Simulation summary

Ag5SiS4 (Pmmn) | r2SCAN | average partial charge on silver by Bader partitioning: 0.34 e | average partial charge on silicon by Bader partitioning: 2.64 e | average partial charge on sulfur by Bader partitioning: -1.08 e
K3AsO3S (R3c) | r2SCAN | valence-band hole effective mass within the ab plane: 38 m₀ | effective mass of holes in the c direction: 13 m₀